We ran DFT (PBEsol) on the zirconium cadmium carbide Zr4CdC3 in P6_3/mmc and found that its density of states within about 0.4 eV of the Fermi level is 0.398 states/eV per atom.

We ran BLYP on parkerite-type Bi2Pd3Se2 and found that its density of states within about 0.4 eV of the Fermi level is 0.334 states/eV per atom.

We ran TM on the lead tin mercury selenide PbSn2HgSe4 in Imma (Imma ordering, 62% unlike pairs) (remark: doubtful) and found that its density of states within about 0.4 eV of the Fermi level is 0.262 states/eV per atom.

When W3NbS3Se5 in P3m1 ((0001) in-plane biaxial strain of -1%) is calculated with r2SCAN-L, the density of states within about 0.4 eV of the Fermi level is 0.266 states/eV per atom.

When CrNbMo2W2C6 in Cm ((001) in-plane biaxial strain of -2.4%) is calculated with DFT (r2SCAN), the density of states within about 0.4 eV of the Fermi level is 0.322 states/eV per atom and the mean in-plane stress, positive in tension is -19.81 GPa.

When CaMg5InGa intermetallic in C2/c is calculated with DFT (LDA), the density of states within about 0.4 eV of the Fermi level is 0.320 states/eV per atom.

We ran DFT (LDA) on ZrHf2GeSe8 in Cmmm and found that its density of states within about 0.4 eV of the Fermi level is 0.446 states/eV per atom.

When the calcium cobalt ruthenium germanide CaCoRuGe2 in F222 (I-4m2 configuration) is calculated with vdW-DF3-opt2, the density of states within about 0.4 eV of the Fermi level is 0.557 states/eV per atom.

When MnGaSn in I4/mmm (spins alternating (100) planes) is calculated with DFT (r2SCAN), the density of states within about 0.4 eV of the Fermi level is 0.442 states/eV per atom, the largest spin moment on one atom is 3.637 μB and the energy relative to the ferromagnetic start is -8.83 meV per Mn atom.

When La3Ni2Sn7 in Cmmm (-2.4% uniaxial strain along [010]) is calculated with optPBE-vdW, the density of states within about 0.4 eV of the Fermi level is 0.458 states/eV per atom.

We ran DFT (r2SCAN) on the barium nickel oxide Ba3Ni2O6 in I4/mmm ((100) in-plane biaxial strain of -0.8%) and found that its density of states within about 0.4 eV of the Fermi level is 0.528 states/eV per atom, its spin polarisation near the Fermi level is 28.12 %, its largest spin moment on one atom is 0.959 μB, its energy relative to the unstrained cell is 1.144 meV/atom and its mean in-plane stress, positive in tension is -1.296 GPa.

We ran DFT (PBEsol) on Al5Ag intermetallic in Pmma and found that its density of states within about 0.4 eV of the Fermi level is 0.361 states/eV per atom.